Simulation summary

## gaseous PtF5, 10 Pa in 100 Pa of N2
unimolecular rate theory on CCSD(T)//PBE0-D3(BJ) results
remark: the same calculation in ωB97M-V missed its lab check on main-group rates; the program warned about an electronic state; spin-orbit coupling is treated only roughly
common logarithm of the upper bound to the total one-step unimolecular thermal decomposition rate in s⁻¹ at 100 °C: -2.7
common logarithm of the upper bound to the total one-step unimolecular thermal decomposition rate in s⁻¹ at 200 °C: 0.4
common logarithm of the upper bound to the total one-step unimolecular thermal decomposition rate in s⁻¹ at 300 °C: 2.3
common logarithm of the upper bound to the total one-step unimolecular thermal decomposition rate in s⁻¹ at 400 °C: 3.5
temperature at which the upper bound on the total single-step unimolecular decomposition rate constant reaches 0.01 s⁻¹: 120 °C

## gaseous CuF, 10 Pa in 100 Pa of N2
unimolecular rate theory on CCSD(T)//PBE0-D3(BJ) results
remark: the same calculation in ωB97M-V missed its lab check on main-group rates; a large T1 diagnostic; the program warned about an electronic state
common logarithm of the upper bound to the total one-step unimolecular thermal decomposition rate in s⁻¹ at 100 °C: -49.7
common logarithm of the upper bound to the total one-step unimolecular thermal decomposition rate in s⁻¹ at 200 °C: -37.8
common logarithm of the upper bound to the total one-step unimolecular thermal decomposition rate in s⁻¹ at 300 °C: -30.0
common logarithm of the upper bound to the total one-step unimolecular thermal decomposition rate in s⁻¹ at 400 °C: -24.6

## gaseous CH2CHNCCH2, 10 Pa in 100 Pa of N2
unimolecular rate theory on ωB97M(2)//PBE0-D3(BJ) results
remark: the same calculation in ωB97M-V missed its lab check on main-group rates; faster routes may be missing
common logarithm of the upper bound to the total one-step unimolecular thermal decomposition rate in s⁻¹ at 100 °C: -20.5
common logarithm of the upper bound to the total one-step unimolecular thermal decomposition rate in s⁻¹ at 200 °C: -12.4
common logarithm of the upper bound to the total one-step unimolecular thermal decomposition rate in s⁻¹ at 300 °C: -7.2
common logarithm of the upper bound to the total one-step unimolecular thermal decomposition rate in s⁻¹ at 400 °C: -3.8
temperature at which the upper bound on the total single-step unimolecular decomposition rate constant reaches 0.01 s⁻¹: 470 °C

## gaseous CH3CH2NCH2, 10 Pa in 100 Pa of N2
unimolecular rate theory on CCSD(T)//PBE0-D3(BJ) results
remark: the same calculation in ωB97M-V missed its lab check on main-group rates; faster routes may be missing
common logarithm of the upper bound to the total one-step unimolecular thermal decomposition rate in s⁻¹ at 100 °C: -23.0
common logarithm of the upper bound to the total one-step unimolecular thermal decomposition rate in s⁻¹ at 200 °C: -14.2
common logarithm of the upper bound to the total one-step unimolecular thermal decomposition rate in s⁻¹ at 300 °C: -8.6
common logarithm of the upper bound to the total one-step unimolecular thermal decomposition rate in s⁻¹ at 400 °C: -4.9
temperature at which the upper bound on the total single-step unimolecular decomposition rate constant reaches 0.01 s⁻¹: 510 °C